| Compound | Case | Functional | Remark | Result |
|---|---|---|---|---|
| clean GaAs (110) facet | reaction Al (adatom) + Ga (top layer) → Al (top layer) + Ga (adatom) (an adatom's exchange into the top layer), 1.35 nm² cell | HSE06-D3(BJ)//r2SCAN+rVV10 | not checked against measurements | energy of reaction -0.68 eV |
| bare Mo(110) slab | reaction SiMe2(nOct)(NMe2) → C12H28NSi* + H* (by C-H scission; SiMe2(nOct)(NMe2) = (dimethylamino)dimethyl(octyl)silane), 1.54 nm² cell | r2SCAN+rVV10 | not checked against measurements | reaction energy from the separated reactants to the adsorbed products, with the surface annealed -2.93 eV |
| reaction CH3C(CH2)CH2* → tmm* + H* on Si-terminated tetragonal MoSi2(112) | tmm: trimethylenemethane | rev-vdW-DF2 | not checked against measurements | reaction energy at infinite separation of the adsorbed species -0.18 eV |
| dissociation of adsorbed SiClF3 into adsorbed SiF3 and Cl on Si/Ti-terminated C54 TiSi2(131) (a < b < c setting) | - | r2SCAN+rVV10//rev-vdW-DF2 | not checked against measurements | reaction energy at infinite separation of the adsorbed species -1.94 eV |
| CH2NC(CH3)NC* → CHNC(CH3)NC* + H* on Ir(111) | - | r2SCAN+rVV10//rev-vdW-DF2 | not checked against measurements | reaction energy at infinite separation of the adsorbed species -0.20 eV |
| p(2×2) asymmetric-dimer structure of clean Si(100) | reaction SiH4 → SiH3* + H*, 1.18 nm² cell | optB88-vdW//r2SCAN+rVV10 | not checked against measurements | energy change of reaction from isolated reactants to adsorbed products -2.07 eV |
| the reaction PtF6* + SiH3* → PtF5* + SiH3F* on Si-terminated PtSi(011) (axes b < a < c) | - | optB88-vdW//rev-vdW-DF2 | this method puts whole depositions too far uphill | reaction energy at infinite separation of the adsorbed species -1.17 eV |
| CCHCHCHC(C)CHC* → CCHC(C)CHCHCC* + H* on Ru(0001) precovered with 3.9 CO/nm² | 1.02 nm² cell | RPBE//rev-vdW-DF2 | not checked against measurements | reaction energy at infinite separation of the adsorbed species 0.59 eV |
| H2O* → OH* + H* on Co(0001) | - | RPBE//rev-vdW-DF2 | not checked against measurements | reaction energy at infinite separation of the adsorbed species -0.40 eV |
| the reaction CHNC* → CH* + CN* on Si-terminated IrSi(011) (axes b < a < c) | - | optB88-vdW//rev-vdW-DF2 | not checked against measurements | reaction energy at infinite separation of the adsorbed species 0.43 eV |
| the reaction CH3C(CH3)NH* → CH3C(CH3)N* + H* on N-terminated ε-TaN(10-11) | - | RPBE//rev-vdW-DF2 | not checked against measurements | reaction energy at infinite separation of the adsorbed species -0.64 eV |
| Si2N2O (amorphous) | reaction Si-O + NH3 → Si-NH2 + H-O of one molecule with one Si-O bond, at one 1.63 Å bond picked for a low transition state, with the attacked Si bonded to 3 O and 1 N, and the leaving O to 2 Si at an angle of 122° to the bond | PBE0-D3(BJ) on r2SCAN+rVV10 geometries | the same calculation in r2SCAN+rVV10 missed its lab check on reaction energies; a learned potential made the glass; the attacked bond doesn't fully break | energy of reaction from the separated gas molecule and glass, negative when energetically favored -0.03 eV |
| TiN(111) with a full monolayer of O at the next-layer N lattice sites and 1/3 ML H bonded to O | reaction O-H* + HfCl4 → O-HfCl3* + HCl, 0.93 nm² cell | optB88-vdW//r2SCAN+rVV10 | not checked against measurements; other bonds change too | energy change of reaction from isolated reactants to adsorbed products -1.57 eV; reaction energy between isolated reactants and isolated products -1.27 eV; by-product desorption energy 0.30 eV |
| reaction MeCpH* → (MeCp)* + H* on Pt(111) | MeCpH: 1-methylcyclopentadiene | rev-vdW-DF2 | not checked against measurements | reaction energy at infinite separation of the adsorbed species -0.16 eV |
| a-SiO2 with an OH site density of 4.1 sites/nm² | reaction O-H* + MoO2Br2 → O-MoO2Br* + HBr at a full inhibitor layer of bis(dimethylamino)dimethylsilane (bound by SiMe2(NMe2)2 + H* → SiC4H12N* + C2H7N; 2.1 per nm²), less one molecule per cell,, 1.45 nm² cell | HSE06-D3(BJ)//r2SCAN+rVV10 | not checked against measurements; one patch of a glass that a learned potential made; the reference layer relaxed to a lower form; the slab has a lower form | energy change of reaction from isolated reactants to adsorbed products -0.29 eV; reaction energy between isolated reactants and isolated products -0.15 eV |
| NiCl* → Ni* + Cl* step on the mixed Al–Ni-terminated NiAl(110) slab | - | r2SCAN+rVV10//rev-vdW-DF2 | this method puts whole depositions too far uphill | reaction energy at infinite separation of the adsorbed species 0.41 eV |
| carbon-doped oxide (SiCOH) with one CH3 for every three Si (amorphous Si30C10O55H30 model) | reaction Si-O + NH3 → Si-NH2 + H-O of one molecule with one Si-O bond, at one 1.61 Å bond picked as typical, with the attacked Si bonded to 4 O, and the leaving O to 2 Si at an angle of 132° to the bond | PBE0-D3(BJ) on r2SCAN+rVV10 geometries | the same calculation in r2SCAN+rVV10 missed its lab check on reaction energies; the glass is a bond-switching model | energy of reaction from the separated gas molecule and glass, negative when energetically favored 0.96 eV |
| CHCHCCHC* → CCHCCHC* + H* on Ni(111) | - | r2SCAN+rVV10//rev-vdW-DF2 | not checked against measurements | reaction energy at infinite separation of the adsorbed species 0.19 eV |
| cleavage of surface-bound SiI into adsorbed I and Si atoms on the Co/Si-terminated (100) facet of CoSi | - | r2SCAN+rVV10//rev-vdW-DF2 | not checked against measurements; the slab's lower magnetic state isn't used | reaction energy at infinite separation of the adsorbed species 0.12 eV |
| reaction Al(CH3)2(Cp)* → Al(CH3)(Cp)* + CH3* on Al-terminated γ-TiAl(110) | - | optB88-vdW//rev-vdW-DF2 | this method puts whole depositions too far uphill | reaction energy at infinite separation of the adsorbed species -0.08 eV |
| bare Cu(111) slab | reaction [C4H9S]* + TaCl5 → Cl* + [C4H9S]TaCl4 at a full inhibitor layer of butanethiol (bound by BuSH → C4H9S* + ½ H2; 6.1 per nm²), less one molecule per cell,, 1.48 nm² cell | optB88-vdW//r2SCAN+rVV10 | not checked against measurements | reaction energy between isolated reactants and isolated products 0.24 eV |
| a-HfO2 with an OH site density of 6.7 sites/nm² | reaction O-H* + Hf(OtBu)4 → O-Hf(OtBu)3* + tBuOH (Hf(OtBu)4 = tetrakis(tert-butoxo)hafnium) at a full inhibitor layer of butanethiol (bound by BuSH + OH* → C4H9S* + H2O; 3.3 per nm²), less one molecule per cell,, 1.19 nm² cell | ωB97M-V//r2SCAN+rVV10 | not checked against measurements; one patch of a glass that a learned potential made | energy change of reaction from isolated reactants to adsorbed products -1.42 eV |
| Si0.5Ge0.5(100)-(2×1), with one H on each dimer atom | etch step (*Ge)2(*GeH)SiH + F2(g) → (*Ge)2SiHF + *GeHF (F2 breaking the Si-Ge dimer bond), at a site where one Si atom starts bonded to H at 1.49, Ge at 2.38, Ge at 2.39, Ge at 2.44 Å, 1.22 nm² cell | rev-vdW-DF2//r2SCAN+rVV10 | not checked against measurements; one random arrangement of the alloy | E(product) − E(separated reactants) -6.72 eV; reaction energy ΔE = E(product) − E(separated reactants), most favorable site found -6.88 eV |
| Al(CH3CH(CH2)CH3)F* decomposition to AlF* and CH3CH(CH2)CH3* on the Al termination of RuAl(100) | - | rev-vdW-DF2 | this method puts whole depositions too far uphill | reaction energy at infinite separation of the adsorbed species 0.35 eV |